Simulation summary

crystal & space group & case & theory & remark & result \\
\hline
a-Hf$_{0.5}$Zr$_{0.5}$O$_2$/a-SiO$_2$ stack & - & Zr atom (bonded to 5 O at 1.97 to 2.81 Å; 3.9 Å from the defect's centre; 2.3 Å into the amorphous Hf0.5Zr0.5O2 from the interface) at an O vacancy (charge -2; 5.6 Å into the amorphous Hf0.5Zr0.5O2 from the interface) in a stack & HSE06 ΔSCF & atoms' shifts narrowly missed their lab check; one small model of the interface; includes a wider rearrangement of the stack & core-level Zr 3d binding-energy shift (relative to the same atom without the defect) -2.19 eV \\
a-ZrO$_2$/a-Al$_2$O$_3$ stack & - & Zr atom (bonded to 5 O at 2.03 to 2.14 Å; 2.1 Å from the defect's centre; 0.9 Å into the amorphous ZrO2 from the interface) at an O vacancy (charge 0; 1.9 Å into the amorphous ZrO2 from the interface) in a stack & r²SCAN ΔSCF on HSE06 geometries & atoms' shifts narrowly missed their lab check; one small model of the interface & core-level Zr 3d binding-energy shift (relative to the same atom without the defect) -1.10 eV \\
zircon-type ZrSiO$_4$ & - & (F$_\text{O}$ + Va$_\text{Si}$) complex, charge -3, atom: Zr with 7 O at 1.99 to 2.42 Å and 1 F at 2.23 Å, 2.2 Å from the defect & PBEsol ΔSCF on r²SCAN geometries & such values missed their lab check, which had only other elements & core-level Zr 3d binding-energy shift (relative to the perfect crystal) -1.05 eV \\
Hf0.5Zr0.5O2/SiO2 on Si(001) & - & Zr atom (bonded to 6 O at 1.98 to 2.21 Å; 4.4 Å from the defect's centre; 4.9 Å into the amorphous Hf0.5Zr0.5O2 from the SiO2/Hf0.5Zr0.5O2 interface nearest the channel's upper face) at interstitial H (charge +1; 4.9 Å into the amorphous Hf0.5Zr0.5O2 from the SiO2/Hf0.5Zr0.5O2 interface nearest the channel's upper face) in a stack & HSE06 ΔSCF & atoms' shifts narrowly missed their lab check; one small model of the interface; without the defect, a final state kept from drawing electrons into an empty level; a final state kept from drawing electrons into an empty level & core-level Zr 3d binding-energy shift (relative to the same atom without the defect) 0.07 eV \\
monoclinic hafnium(IV) oxide & - & (N$_\text{O}$ + Zr$_\text{Hf}$) complex, charge -1, on the O site with 4 Hf at 2.14 to 2.25 Å, atom: Zr with 6 O at 2.06 to 2.28 Å and 1 N at 2.17 Å, part of the defect & HSE06 ΔSCF on r²SCAN geometries & such values missed their lab check, which had only other elements & core-level Zr 3d binding-energy shift (relative to Zr on Hf's site at charge 0) -0.72 eV \\
TiN(001)–amorphous ZrO$_2$–TiN(001) junction with O added at an areal density of 5.2 nm⁻² & - & Zr atom (bonded to 5 O at 2.08 to 2.18 Å, 1 F at 2.24 Å and 1 N at 2.73 Å; bonded to the added F; 2.7 Å into the amorphous ZrO2 from the electrode's outer plane) at F on O's site (1.9 Å into the amorphous ZrO2 from the electrode's outer plane) in a stack & r²SCAN ΔSCF & atoms' shifts narrowly missed their lab check; one small model of the interface; a final state screened by an electron from the metal, up to 1 eV under the poorly screened one; the shift's zero is unsure by a few tenths of an eV & core-level Zr 3d binding-energy shift (relative to the mean line 3 to 5.5 Å from the metal in the amorphous ZrO2 without the defect) 0.32 eV \\
monoclinic zirconium(IV) oxide & P2$_1$/c, monoclinic & (Cl$_\text{O}$ + Sr$_\text{Zr}$) complex, charge -1, on the O site with 3 Zr at 2.05 to 2.16 Å, atom: Zr with 6 O at 2.04 to 2.22 Å and 1 Cl at 2.48 Å, 2.5 Å from the defect & PBEsol ΔSCF on r²SCAN geometries & such values missed their lab check, which had only other elements & core-level Zr 3d binding-energy shift (relative to the perfect crystal) -0.25 eV \\
o-Hf$_{0.5}$Zr$_{0.5}$O$_2$(100) on a-Al$_2$O$_3$ & - & Zr atom (bonded to 6 O at 2.06 to 2.22 Å; 2.2 Å from the defect's centre; 1.4 Å into the orthorhombic Hf0.5Zr0.5O2 from the interface) at an O vacancy (charge 0; at the interface) in a stack & HSE06 ΔSCF & atoms' shifts narrowly missed their lab check; one small model of the interface; the alloy is an ordered stand-in & core-level Zr 3d binding-energy shift (relative to the same atom without the defect) -1.22 eV \\
orthorhombic-phase Hf$_{0.5}$Zr$_{0.5}$O$_2$ with TiN(111) top and bottom electrodes & - & Zr atom (bonded to 4 O at 2.20 to 2.29 Å and 1 N at 2.27 Å; bonded to the added N; 2.4 Å into the orthorhombic Hf0.5Zr0.5O2 from the electrode's outer plane that the polarization points towards) at interstitial N (1.4 Å outside the electrode's outer plane that the polarization points towards) in a stack & PBEsol ΔSCF on r²SCAN geometries & atoms' shifts narrowly missed their lab check; one small model of the interface; the stack's own moments are left out; without the defect, a final state screened by an electron from the metal, up to 1 eV under the poorly screened one; a final state screened by an electron from the metal, up to 1 eV under the poorly screened one & core-level Zr 3d binding-energy shift (relative to the same atom without the defect) 0.33 eV; initial-state part of the Zr 3d shift (relative to the same atom without the defect) 0.23 eV; final-state (screening) part of the Zr 3d shift (relative to the same atom without the defect) 0.10 eV \\